Relaxed structures from a DFT study of the aqueous cleavage of the Zn-O bond of Zn(OH)(H2O)2-OZn(OH)(H2O)2 (a cluster model of an oxide of In, Ga, Zn or Sn, such as IGZO or ITO) by H2O2 (keeping its O-O bond); 3 further explicit waters

They can include metastable forms and fragments. Learned potentials proposed many of the starting structures.

An intermediate (18 H, 12 O and 2 Zn atoms, singlet), relaxed in B3LYP-D4 in a continuum of water:
32
pbc="F F F"
O -0.374 -2.783 0.098
Zn -2.037 -1.508 0.078
O -3.504 -2.498 0.823
O -2.145 -0.682 -1.715
O -1.094 -0.094 1.108
Zn 0.58 0.692 0.297
O 2.482 1.52 -0.506
O -0.371 2.555 -0.114
O 0.293 0.101 -1.836
O 2.404 -1.292 -0.833
O 1.595 -1.15 0.373
O 1.355 1.434 2.199
O -2.623 1.901 -1.406
O 3.13 -0.6 2.45
H -0.254 -3.283 -0.724
H 2.618 -0.939 1.657
H -4.342 -2.182 0.456
H -0.666 -0.232 -1.924
H -2.583 -1.21 -2.397
H 2.953 0.693 -0.726
H -1.223 2.371 -0.606
H 0.154 3.126 -0.697
H 0.386 0.847 -2.447
H 2.022 0.758 2.487
H 1.762 -1.001 -1.52
H 0.454 -2.189 0.199
H 0.666 1.428 2.881
H 3.012 1.938 0.191
H -3.401 2.011 -0.84
H -2.532 0.909 -1.545
H 2.98 -1.25 3.152
H -1.699 0.608 1.385

An intermediate (18 H, 12 O and 2 Zn atoms, singlet), relaxed in B3LYP-D4 in a continuum of water:
32
pbc="F F F"
O 1.628 -1.629 -0.393
Zn 0.288 -1.11 -1.724
O 1.152 0.308 -2.981
O -0.671 -2.545 -2.588
O -0.933 0.114 -0.677
Zn -0.705 -0.054 1.275
O -1.633 0.951 2.597
O 1.309 0.156 1.459
O 1.613 2.786 0.93
O 0.382 -2.918 1.481
O -0.844 -2.159 1.443
O -2.118 -3.225 -0.524
O 0.326 2.371 -1.516
O -0.511 3.349 2.485
H 2.439 -2.015 -0.753
H -0.267 1.667 -1.149
H 1.012 1.186 -2.52
H -1.594 -3.013 -1.369
H -1.217 -2.223 -3.319
H -2.584 0.98 2.42
H 0.89 2.615 -0.75
H 1.669 -0.441 0.733
H 2.388 3.309 1.184
H 0.864 3.086 1.518
H -1.372 -2.592 0.676
H 2.112 0.205 -3.088
H -2.138 -4.192 -0.46
H -1.858 0.02 -0.95
H 0.931 -2.502 0.728
H 1.566 1.091 1.247
H -0.994 2.465 2.529
H -1.132 3.958 2.057

An intermediate (18 H, 12 O and 2 Zn atoms, singlet), relaxed in B3LYP-D4 in a continuum of water:
32
pbc="F F F"
O -0.257 -2.881 0.695
Zn -1.43 -1.374 0.292
O -3.335 -1.23 0.581
O -1.207 -0.89 -1.738
O -0.354 0.115 1.12
Zn 1.168 0.588 -0.028
O 2.766 1.426 0.928
O 0.419 2.447 -0.763
O 1.353 -0.314 -1.761
O 2.616 -2.184 -0.536
O 1.95 -1.682 0.644
O 3.788 -0.599 2.302
O -2.035 1.737 -1.627
O -3.642 1.365 0.478
H -0.311 -3.584 0.032
H -4.576 1.572 0.331
H -3.593 -1.618 1.43
H -1.603 0.008 -1.845
H -0.223 -0.727 -1.889
H 3.433 1.807 0.334
H 0.338 3.134 -0.084
H -0.505 2.285 -1.096
H 1.702 0.259 -2.457
H 3.532 -0.617 3.237
H 2.251 -1.53 -1.217
H 1.058 -2.241 0.679
H 3.132 -1.173 1.836
H 3.243 0.754 1.498
H -2.688 1.672 -0.873
H -2.481 2.231 -2.331
H -3.594 0.355 0.559
H -0.915 0.89 1.268

The products' complex (18 H, 12 O and 2 Zn atoms, singlet), relaxed in B3LYP-D4 in a continuum of water:
32
pbc="F F F"
O 2.166 0.648 -1.006
Zn 0.841 0.865 -2.431
O 1.241 1.313 -4.249
O -0.295 -0.835 -2.197
O -0.506 2.272 -1.751
Zn -0.572 -0.073 1.174
O -1.696 1.244 0.248
O 1.12 1.261 1.288
O -2.911 -0.429 -1.359
O 1.77 -1.605 0.279
O 0.313 -1.584 0.195
O -0.343 -0.381 3.213
O 2.063 -1.497 2.98
O -2.376 -1.457 1.208
H 3.058 0.93 -1.252
H -0.078 3.107 -1.507
H 2.005 0.809 -4.565
H -0.041 -1.214 -1.284
H -1.263 -0.665 -2.116
H -2.162 1.849 0.842
H 2.807 -0.929 3.233
H 1.741 0.964 1.971
H -3.711 -0.126 -1.812
H -2.595 0.334 -0.788
H 0.559 -0.811 3.282
H 2.071 -1.517 1.986
H -0.977 -1.018 3.579
H -0.986 1.932 -0.903
H 2.036 -0.783 -0.242
H 1.608 1.131 0.41
H -2.771 -1.347 0.316
H -2.115 -2.389 1.26

The products' complex (18 H, 12 O and 2 Zn atoms, singlet), relaxed in B3LYP-D4 in a continuum of water:
32
pbc="F F F"
O 2.405 0.438 -0.716
Zn 1.665 -0.945 -1.92
O -1.32 2.128 2.107
O 2.713 -1.591 -3.405
O -0.224 -0.537 -2.33
Zn -0.939 0.219 1.146
O 1.132 0.342 1.525
O -0.851 1.318 -0.635
O 1.367 -2.473 -0.498
O -0.853 -1.71 0.456
O -1.766 -1.872 -0.675
O -3.118 -0.057 0.75
O -1.188 -0.556 3.183
O 1.403 2.864 -0.844
H 3.365 0.36 -0.626
H -1.38 -1.507 3.157
H -1.7 2.774 1.491
H 1.655 3.319 -0.027
H 3.657 -1.515 -3.208
H 1.445 -0.416 2.042
H -0.635 0.664 -1.377
H -0.107 1.969 -0.651
H 0.46 -2.217 -0.067
H 1.239 -3.343 -0.905
H -1.934 2.103 2.858
H -1.255 -1.414 -1.417
H -2.945 -0.747 0.063
H -3.511 0.69 0.274
H -1.931 -0.165 3.671
H -0.417 -0.446 -3.273
H 1.683 0.342 0.663
H 1.887 1.982 -0.814

The reactants' complex (18 H, 12 O and 2 Zn atoms, singlet), relaxed in B3LYP-D4 in a continuum of water:
32
pbc="F F F"
O 1.498 -1.451 -0.182
Zn 0.062 -0.853 -1.39
O 1.039 0.959 -2.104
O -1.473 -1.194 2.51
O -1.308 0.182 -0.404
Zn -0.975 0.435 1.551
O -1.658 2.162 2.122
O 1.111 0.49 1.52
O 1.528 2.672 -0.069
O 0.757 -3.285 1.506
O -0.679 -3.274 1.335
O -1.099 -2.695 -1.229
O 0.038 -1.297 -3.445
O -0.608 4.056 0.698
H 2.368 -1.535 -0.595
H -0.003 -0.524 -4.032
H 1.246 1.611 -1.383
H -1.22 -1.164 3.443
H -0.989 -2.422 1.861
H -1.543 2.301 3.073
H -0.673 -1.89 -3.74
H 1.388 -0.265 0.905
H 2.312 3.241 -0.09
H 0.752 3.261 0.166
H -0.984 -2.984 -0.279
H 1.883 0.789 -2.549
H -0.748 -3.422 -1.766
H -2.189 -0.188 -0.551
H 1.079 -2.603 0.822
H 1.377 1.31 1.037
H -1.049 3.339 1.273
H -1.237 4.236 -0.017
